Calculated properties

bare AlN(101̄0) surface, ordered monolayer of the phosphonic acid C11H25O3P (R-PO(OH)2 → RPO3H* + H*, R = undecyl, H* on a surface anion), molecules packed at 2.59 per nm², 2 to a cell / rev-vdW-DF2 (remark: this kind of calculation missed its lab check; such tilts were far too large; protons moved, so the layer isn't quite the equation's product) / avg. tail tilt vs. surface normal 62.5 degrees
bare β-Ga2O3(010), ordered monolayer of the alcohol C12H26O (R-OH → RO* + H*, R = dodecyl, H* on a surface anion), 2.91 molecules per nm², 2 per cell / rev-vdW-DF2 (remark: this kind of calculation missed its lab check; such tilts were far too large) / avg. tail tilt vs. surface normal 59.5 degrees
bare RuAl(110) surface, ordered monolayer of the amine C18H39N (R-NH2 → RNH2*, R = octadecyl), molecules packed at 5.32 per nm², 2 to a cell / rev-vdW-DF2 (remark: this kind of calculation missed its lab check; r2SCAN+rVV10's magnetism here may be an artefact; such tilts were far too large) / avg. tail tilt vs. surface normal 26 degrees
clean Ru(0001) single-crystal surface, ordered monolayer of the sulfonic acid C10H5F17O3S (R-SO3H → RSO3* + ½ H2, R = 1H,1H,2H,2H-perfluorodecyl), molecules packed at 3.17 per nm², 2 to a cell / rev-vdW-DF2 (remark: this kind of calculation missed its lab check; such tilts were far too large) / avg. tail tilt vs. surface normal 36.5 degrees